Simulation summary

Q: What does PBE give for a sheet of Hf3TaS6Se2 (isotropic in-plane strain of +1.5%)?
A: The density of states within about 0.2 eV of the Fermi level is 0.333 states/eV per atom, the energy relative to the unstrained cell is 5.102 meV/atom and the mean in-plane stress, positive in tension is 1.375 N/m.

Q: What does PBE give for TaNbW2 [P2/m, no. 10] (uniaxial strain ∥ [100]: -1%)?
A: The density of states within about 0.2 eV of the Fermi level is 0.676 states/eV per atom.

Q: What does PBE give for CuPt [P4/mmm, no. 123] (+2.25% [100]/[001] shear strain)?
A: The density of states within about 0.2 eV of the Fermi level is 0.911 states/eV per atom, the energy relative to the unstrained cell is 1.845 meV/atom and the shear stress is 1.921 GPa.

Q: What does AM05 give for Fe2Pt3Ni3 [P4mm, no. 99] (uniaxial [001] strain of +2%, laterally clamped)?
A: The density of states within about 0.2 eV of the Fermi level is 0.871 states/eV per atom, the spin polarisation near the Fermi level is -56.48 % and the largest spin moment on one atom is 3.025 μB.